Computed values

Within DFT-LDA, the (110) surface of C11b Cr2Al (I4/mmm) (8.3 Å film) (remark: doubtful) is found to have a DOS near E_F (about ±0.2 eV) of 0.747 states/eV per atom.

Within vdW-DF-cx, O incorporated on the N sublattice (O(N)) (site 3 of 3) in Ti3Nb2N5 (C2/m) (1-in-15 replacement) (remark: doubtful: it includes the strain energy of another functional's geometry) is found to have a ΔE_sub of -1.24 eV.

Within GGA-PBEsol, LaCoSi(100) surface (P4/nmm) (4.0 Å thin film) is found to have an average nearest-neighbor distance ⟨d_NN⟩ of 2.274 Å, a vertical distance between the film's topmost and bottommost nuclei of 2.117 Å and a shortest nearest-neighbor distance of 2.226 Å.

rock-salt InN (Fm-3m) was studied in PET-MAD-S 1.6 (machine-learned potential), where its Voigt–Reuss–Hill shear modulus equals 105.4 GPa, its modulus of elasticity (Hill average) equals 266.0 GPa, its stiffness matrix element C11 equals 283.9 GPa, its stiffness matrix element C12 equals 136.8 GPa, its stiffness matrix element C44 equals 134.2 GPa and its Poisson's ratio (Voigt–Reuss–Hill average) equals 0.262.

Within GGA-PBE, ordered Mg0.5Cd0.5S(11-20) surface (P3m1) (6.2 Å thin film) is found to have a calculated bandgap of 2.54 eV.

Within GGA-PBEsol, HfMoSi(010) surface (Pnma) (6.9 Å thin film) is found to have a surface formation energy of 2.83 J/m².

Within HSE03, TiGeO4 (Cmmm) is found to have a calculated bandgap of 2.53 eV.

Within HSE06@PBE, S substituting for O in wurtzite ZnO (P63mc) (1 in 18) is found to have a calculated largest eigenvalue gap in the neighborhood of the Fermi level of 2.326 eV and a calculated ε(lowest unoccupied) − ε(highest occupied) of 2.326 eV. Measurements on undoped ZnO (P63mc) find a band gap of 3.44 eV.